Calculated properties

unsupported (001) nanosheet comprising 6 cationic layers of t-HfO2 (P42/nmc), hkl in the 3.6 × 3.6 × 5.2 Å cell setting, 4 H2O/25 Å² adsorbed on each face / r2SCAN+rVV10 (remark: not checked against measurements; it may have no barrier to the lower form; some molecules are loosely bound and turn easily; sensitive to the arrangement of H; only metastable; the k-mesh can miss a band edge) / E_vac − E_CBM(bulk) averaged over both faces: 2.37 eV
isolated TiO2(001) slab of 6 cation planes built from the α-PbO2-like Pbcn phase, 2×1 slab supercell, top and bottom each binding 3 H2O per 50 Å² cell, (hkl) in the 4.5 × 5.5 × 4.9 Å setting / one-shot HSE06 on r2SCAN+rVV10 orbitals and geometries (remark: not checked against measurements; sensitive to the arrangement of H; one-shot gaps come out too wide in this compound; the k-mesh can miss a band edge) / electron affinity referenced to the mean vacuum level of the two surfaces: 2.68 eV / calculated electronic band gap (counting any surface states): 4.6 eV
a free-standing (112) film of 8 cation layers cut from tetragonal (P42/nmc) Hf0.5Zr0.5O2, indexed on a 3.6 × 3.6 × 5.2 Å cell, Hf and Zr in alternate planes, with 2 H2O taken up on each face per 37 Å² cell / one-shot HSE06 on r2SCAN+rVV10 orbitals and geometries (remark: not checked against measurements; it may have no barrier to the lower form; sensitive to the arrangement of H; only metastable; the k-mesh can miss a band edge) / E_vac − E_CBM(bulk) at the surface with the higher vacuum level: 1.62 eV / electron affinity χ of the lower-E_vac face, referenced to the bulk conduction band minimum: 1.16 eV
unsupported (210) nanosheet comprising 8 cationic layers of antipolar Pbca-ZrO2, hkl in the 10.1 × 5.3 × 5.1 Å cell setting, 6 H2O/74 Å² adsorbed on each face / r2SCAN+rVV10 (remark: not checked against measurements; sensitive to the arrangement of H; the k-mesh can miss a band edge) / E_vac − E_CBM(bulk) averaged over both faces: 2.06 eV
c-CeO2(100) (fluorite, Fm-3m, free-standing slab, 6 cation layers), surface oxygen replaced by fluorine (2 F per O), 1 O exchanged per side per 29 Å² / one-shot HSE06 on r2SCAN+rVV10 orbitals and geometries (remark: not checked against measurements; one-shot gaps come out too wide in this compound; the k-mesh can miss a band edge) / E_vac − E_CBM(bulk) averaged over both faces: 4.08 eV